Computed values

At the RPBE//rev-vdW-DF2 level, decomposition of adsorbed CH2C(CH)CH2 to adsorbed CH2CCH2 and adsorbed CH on Al/Rh-terminated RhAl(110) (remark: not checked against measurements) shows a reaction energy with each species adsorbed separately of 0.48 eV.